Simulation summary

tetragonal HfSiO4 in I41/amd, hydrogen–hydrogen defect pair (H_i–H_i), charge -2, C2 symmetry, atom: one of the defect's two H, with 2 Si as neighbours by r2SCAN => bond angle Si-H-Si 161 degrees